DFT results

With DFT-HSE06, we obtain for P incorporated on the O sublattice in monoclinic hafnium(IV) oxide (threefold-coordinated O site, charge state +5, P relaxed off-site into an interstitial–vacancy-like configuration) a distance from P to Hf (the 3rd nearest Hf among the neighbors of P and of its starting site) of 2.83 Å, a stretching force constant between P and Hf (the 3rd nearest Hf among the neighbors of P and of its starting site) of 6.0 eV/Å², a distance from P to O (the 5th nearest O among the neighbors of P and of its starting site) of 3.05 Å and a stretching force constant between P and O (the 5th nearest O among the neighbors of P and of its starting site) of 0.0 eV/Å².
With r2SCAN+rVV10//rev-vdW-DF2, we obtain for the reaction RuH2(PF3)4* → RuH2(PF3)3* + PF3* on Ru(0001) precovered with 5.7 CO per nm² (1.59 nm² cell) (remark: the same calculation in rev-vdW-DF2 missed its lab check on clean surfaces' barriers; it may split as it lands; further bonds break past the saddle) an activation barrier from the adsorbed reactant of 0.03 eV.
Calculations on an In atom (bonded to 5 O; 2.62 Å from the defect) at interstitial H (charge -1; as a hydroxyl; nearest metals Ga at 2.3 Å, Ga at 2.4 Å, Zn at 2.4 Å, In at 2.6 Å and Zn at 2.7 Å) in amorphous InGaZnO4 with DFT-r2SCAN (remark: not checked against measurements; a learned potential made the glass; it may ionize in a larger cell; metals trap two of the electrons, and in HSE06 such forms are almost never as stable as charge +1; includes a lasting rearrangement of the glass; without the cell's charged background, about 0.2 eV higher per unit of positive charge; with the core hole its sign may differ) yield an initial-state In 1s binding-energy shift (relative to its element's mean in the defect-free film) of 0.15 eV and an initial-state In 1s binding-energy shift (relative to the same atom without the defect) of 0.43 eV.
Calculations on Sn incorporated on the Si sublattice neighboring the O self-interstitial in α-quartz silicon(IV) oxide [P3_221, no. 154] (defect charge of 0) with DFT-r2SCAN yield a Bader charge of Si (one atom 3.7 Å from the defect's centre) of 3.22 e, a Bader charge of O (one atom 3.7 Å from the defect's centre) of -1.61 e, a Bader charge of Si (one atom 4.0 Å from the defect's centre) of 3.23 e, a Bader charge of O (one atom 4.1 Å from the defect's centre) of -1.62 e and a Bader charge of O (one atom 4.4 Å from the defect's centre) of -1.62 e.
Calculations on Ir on Si's site in diamond cubic Si [Fd-3m] (in its lowest form at each charge) with DFT-HSE06 (remark: it may have changed its form) yield a transition level above the valence band top at +1% strain under uniaxial stress along [110] in the most favourable orientation (+1/0) of 0.511 eV.
Calculations on Si3N4 [P63/m] (β-Si3N4-type structure, in compression along [10-10], other stresses relaxed) with DFT-r2SCAN yield a transverse strain (perpendicular to the load and to [0001], at 0.8% compressive strain) of 0.3 %, a transverse strain (perpendicular to the load and to [0001], at 2% compressive strain) of 0.9 %, a transverse strain (perpendicular to the load and to [0001], at 4% compressive strain) of 1.7 %, a transverse strain (perpendicular to the load and to [0001], at 6% compressive strain) of 2.6 %, a transverse strain (perpendicular to the load and to [0001], at 8% compressive strain) of 3.4 % and a transverse strain (perpendicular to the load and to [0001], at 10% compressive strain) of 4.1 %.
Calculations on a Si interstitial defect in wurtzite gallium mononitride [P6_3mc, no. 186] with r2SCAN with HSE06 band edges (remark: a further charge may be stable; a lower state may be missing) yield a highest stable charge of 4 e and a lowest stable charge of 0.00 e.
With DFT-PBEsol, we obtain for P21/c Hf0.5Zr0.5O2 with 6.25% of the cations replaced by Gd, charge-balanced by O vacancies at 1.56% site concentration (unstressed, disorder represented by a single Hf15Zr15Gd2O63 quasirandom cell) (remark: not checked against measurements) a mean optical permittivity of 5.04.
With DFT-r2SCAN, we obtain for Cu_Zn at the inversion domain boundary with the IDB* structure on the (10-10) plane in zinc monoxide (ZnO) [P6_3mc, no. 186] (defect charge of -1) (remark: not checked against measurements; the charge may not stay on the guest) a segregation energy (on the site nearest the fault plane, negative if bound) of -0.155 eV.
Calculations on iridium (Ir) [Fm-3m, no. 225] (pure shear stress on the (001) plane in the [100] direction) with DFT-r2SCAN yield a stiffness of the softest long-wavelength acoustic wave (at 7% shear strain) of 144.9 GPa and a stiffness of the softest long-wavelength acoustic wave (at 10.5% shear strain) of 85.4 GPa.
With ωB97X-D3(BJ), we obtain for gaseous GeF3I (name: trifluoroiodogermane) a Hirshfeld charge on the Ge atom of 0.59 e, a Hirshfeld charge on each F atom of -0.21 e and a Hirshfeld charge on the I atom of 0.04 e.
Calculations on the surface reaction SiF3_ads → SiF2_ads + F_ads on single-crystal Rh(211) with optB88-vdW//rev-vdW-DF2 (remark: the same calculation in rev-vdW-DF2 missed its lab check) yield an activation barrier from the adsorbed reactant of 0.84 eV.
With CCSD(T)//ωB97X-D3(BJ), we obtain for the reaction AlF(NH2)2(g) → AlF(NH2)(g) + NH2(g) (remark: not checked against measurements) a bond dissociation energy at 0 K of 4.61 eV.
With rev-vdW-DF2, we obtain for SiBr2 adsorbed on Si-terminated ZrSi2(021) (axes c < a < b) (remark: this method missed its lab check on binding energies; some starts fell apart, so it may be short-lived) a harmonic free energy of adsorption at 10 Pa (200 °C) of -1.05 eV, a harmonic free energy of adsorption at 10 Pa (300 °C) of -0.79 eV and a harmonic free energy of adsorption at 10 Pa (400 °C) of -0.53 eV.
Calculations on HfCl4 adsorbed on a full inhibitor layer of butanethiol (bound by BuSH → C4H9S* + ½ H2; 5.9 per nm²), less one molecule per cell, on pristine Mo(110) (at a gas pressure of 10 Pa, in a 1.54 nm² simulation cell) with transition-state theory on rev-vdW-DF2//r2SCAN+rVV10 (remark: not checked against measurements; it binds more strongly between the inhibitors; rates may be too high at low temperature; the adsorbed precursor has a lower state, perhaps behind a barrier; with estimated vibrations) yield a log10 of the equilibrium fractional coverage by the intact molecule, ignoring reactions (250 °C) of -9.7.
With r2SCAN ΔSCF, we obtain for a vacancy of O next to a vacancy of Ti in anatase TiO2 [I41/amd] (charge -2, atom: Ti with 5 O at 1.78 to 1.95 Å, 2.2 Å from the defect) (remark: such values missed their lab check, which had only other elements; HSE06 may give another structure) a core-level Ti 2p binding-energy shift (relative to the perfect crystal) of -0.52 eV, an initial-state part of the Ti 2p shift (relative to the perfect crystal) of -0.73 eV and a final-state (screening) part of the Ti 2p shift (relative to the perfect crystal) of 0.21 eV.
Calculations on the reaction [CHO2]* + HfCp(NMe2)3 → NMe2* + [CHO2]Hf(C5H5)(NMe2)2* (HfCp(NMe2)3 = (cyclopentadienyl)tris(dimethylamido)hafnium) at a full inhibitor layer of HCOOH (bound by HCOOH → CHO2* + ½ H2; 6.7 per nm²), less one molecule per cell, on bare Cu(111) (1.48 nm² cell, gas at 10 Pa) with transition-state theory on optB88-vdW//r2SCAN+rVV10 (remark: not checked against measurements; an unconfirmed saddle; the product can fall back, so it assumes a further step that takes 1 s; with estimated vibrations) yield a log10 of the net rate per site in s⁻¹, ignoring competing reactions (150 °C) of 2.6, a log10 of the net rate per site in s⁻¹, ignoring competing reactions (250 °C) of -0.8 and a log10 of the net rate per site in s⁻¹, ignoring competing reactions (350 °C) of -3.1.
With a collision-limit estimate on r2SCAN-D4//PBE0-D3(BJ), we obtain for the gas-phase reaction ZrFCl3 → ZrFCl2 + Cl (remark: not checked against measurements) a log10 of an upper bound on the high-pressure rate constant in s⁻¹ (200 °C) of -36.4, a log10 of an upper bound on the high-pressure rate constant in s⁻¹ (300 °C) of -27.1 and a log10 of an upper bound on the high-pressure rate constant in s⁻¹ (400 °C) of -20.5.
With DD-r2SCAN, we obtain for a N substitutional neighboring a Si substitutional in germanium-I (net magnetization 1 μB (q = 0), 0 μB (q = -1)) (remark: the carrier changes its orbital on the way; such barriers missed their lab check, and real ones can be far lower) a Marcus capture barrier (electron capture at charge 0) of 0.02 eV and a Marcus capture barrier (hole capture at charge -1) of 0.00 eV.
Calculations on Mg incorporated on the Ti sublattice in titanium(IV) carbide (TiC) [Fm-3m, no. 225] with optB86b-vdW on r2SCAN geometries (remark: not checked against measurements) yield a solution energy (against bulk Mg and bulk Ti) of 4.60 eV.
With PW6B95-D3(BJ)//ωB97X-D3(BJ), we obtain for the homogeneous gas reaction SiF4 + SiH3 → SiF3 + SiH3F (abstraction route) (remark: the same calculation in ωB97M-V missed its lab check on activation energies) an activation enthalpy at 298 K (from separated reactants, doublet path) of 105.5 kJ/mol.
With HSE06 on r2SCAN geometries, we obtain for Te substituting for As at the As core of a 90° Shockley partial in gallium monoarsenide (GaAs) [F-43m, no. 216] (Burgers vector 1/6⟨112⟩, line along ⟨110⟩, glide plane (111), core structure: glide set, with the double-period reconstruction, one defect per 16.0 Å of line) (remark: not checked against measurements) a most stable charge state (at the core, Fermi level at mid-gap) of -1 e and a most stable charge state (in the bulk, Fermi level at mid-gap) of 1 e.
With LAK on r2SCAN geometries, we obtain for an H atom (neighbours In at 1.78 Å (which has 5 O), Ga at 2.16 Å (4 O); nearest O at 2.35 and 2.54 Å) at interstitial H (charge -1; as H on metal; nearest metals In at 1.8 Å, Ga at 2.2 Å, Zn at 2.3 Å, In at 3.1 Å and In at 3.3 Å) in amorphous In-Ga-Zn-O (In:Ga:Zn = 3:1:2) (remark: such values missed their lab check, which had only other elements; a learned potential made the glass; usually not the lowest form at this charge) a quadrupole coupling C_Q of ²H of 0.063 MHz and a field-gradient asymmetry η of 0.12.
With HSE06 ΔSCF, we obtain for a Si atom (bonded to 4 C at 1.83 to 1.90 Å; 1.8 Å from the defect's centre; 1.4 Å into the 4H-SiC from the interface at the C face (000-1) of 4H-SiC) at a C dangling bond (backed by three Si) (charge 0; spin moment 1 μB; 1.0 Å into the 4H-SiC from the interface at the C face (000-1) of 4H-SiC) in a stack of SiO2/4H-SiC (polar faces, model 4) (remark: atoms' shifts narrowly missed their lab check; one small model of the interface; the mean of any spin-split line; the frozen core made Si's shifts 12% too large in test molecules) a core-level Si 2p binding-energy shift (relative to the same atom without the defect) of -0.02 eV.
With B3LYP-D4/C-PCM, we obtain for the TS2 structure on the Si–O cleavage pathway of SiF3-OSi(OSiH3)3 (a molecular model of SiO2) reacting with H3PO4 in water (3 further explicit waters, etchant at 1 mol/L, associative path; at this point: H transfer) a Si-O distance (bond to the leaving group) of 1.843 Å and a magnitude of the imaginary frequency of 494 cm-1.
With DD-PBE0 on HSE06 geometries, we obtain for Ge on Al's site in alpha-Al2O3 [R-3c] (charge 0, spin 1/2, about C3 symmetry, nucleus: O with 3 Al at 1.85 to 1.97 Å and 1 Ge at 2.12 Å, 2.12 Å from the atom with the most spin, mean of 3 alike) (remark: this charge is never the stable one) an isotropic ¹⁷O hyperfine coupling a of -55.2 MHz, an axial ¹⁷O hyperfine coupling b (A∥ = a + 2b) of -10.2 MHz, a quadrupole coupling eQVzz/h of ¹⁷O of 2.36 MHz and a net spin on the atom (in its Voronoi cell) of 0.061 electrons.
With r2SCAN+rVV10, we obtain for a surface Ru atom (bonded to 6 Al and 4 Ru, and to Cl of the adsorbate; 0.1 Å above the adsorbate-free surface's top heavy atom; one of 2 alike) beside reacted SiH3Cl (split into SiH (on Ru), 2 × H (on Ru) and Cl (on Al and Ru)) on clean RuAl(110) (θ = 1.00 nm⁻²) (remark: other products may be lower) a shortest bond length Ru-Al of 2.52 Å, a longest bond length Ru-Al of 2.66 Å, a shortest bond length Ru-Ru of 2.94 Å, a longest bond length Ru-Ru of 3.03 Å and a bond length Ru-Cl (to the adsorbate) of 2.49 Å.
Calculations on the gas-phase reaction Ti(NEt2)4 → Ti(NHEt)(NEt2)3 + C2H4 with ωB97M-V//PBE0-D3(BJ) (remark: not checked against measurements) yield an activation enthalpy at 298 K (one step) of 261.6 kJ/mol, a Gibbs energy of activation at 298 K and 1 bar (one step) of 264 kJ/mol, a Gibbs energy of activation at 500 K and 1 bar (one step) of 265 kJ/mol and a Gibbs energy of activation at 700 K and 1 bar (one step) of 266 kJ/mol.
With scalar-relativistic r2SCAN, we obtain for an isolated pair of neutral Ga and Y atoms (lowest electronic state found) a highest occupied orbital energy (0.3 Å apart) of -4.21 eV, a highest occupied orbital energy (0.35 Å apart) of -4.70 eV, a highest occupied orbital energy (0.4 Å apart) of -2.16 eV, a highest occupied orbital energy (0.45 Å apart) of -3.58 eV, a highest occupied orbital energy (0.5 Å apart) of -4.34 eV and a highest occupied orbital energy (0.6 Å apart) of -4.34 eV.
Calculations on rhodium monosilicide (RhSi) [Pnma, no. 62] (Si excess of 0.2 at.%) with RPBE + dilute-defect thermodynamics (remark: the same calculation in r2SCAN missed its lab check on diffusion in compounds; a lower path may exist) yield an effective activation energy at 300 °C of diffusion by the Rh vacancy, formation plus migration (along a) of 3.00 eV, an effective activation energy at 300 °C of diffusion by the Rh antisite-vacancy pair, formation plus migration (along a) of 9.92 eV, an effective activation energy at 300 °C of diffusion by the Si antisite-vacancy pair, formation plus migration (along a) of 2.71 eV, an effective activation energy at 300 °C of diffusion by the divacancy, formation plus migration (along a) of 4.51 eV, an effective activation energy at 300 °C of diffusion by the Rh interstitial, formation plus migration (along a) of 6.17 eV and an effective activation energy at 300 °C of diffusion by the Si interstitial, formation plus migration (along a) of 2.72 eV.
With CCSD(T)//PBE0-D3(BJ), we obtain for the gas-phase reaction IrBr3 + NH3 → IrBr2(NH2) + HBr (remark: not checked against measurements; a ground state's spin is unsure; the program warned about an electronic state) a reaction enthalpy at 298 K of -23.1 kJ/mol.
Calculations on Si–O bond cleavage by H3PO4 in the low-k organosilicate cluster model Si(OSiH3)(CH3)2-OSiH3 in aqueous solution (reactants plus 3 explicit H2O, etchant conc. 1 M, direct non-adduct route) with B3LYP-D4/C-PCM (remark: this method missed its lab check) yield a Gibbs energy rise at 25 °C (between the two points that set ωB97M-V's barrier) of 102.4 kJ/mol.